Compound & Space group & Method & Average interband ε₂ between 800 and 2500 nm \\
\hline
Zr$_5$FePt$_2$ & Pbam, #55 & r2SCAN & 39 \\
TaNb$_2$Rh$_5$ & Pbam, #55 & r2SCAN & 50 \\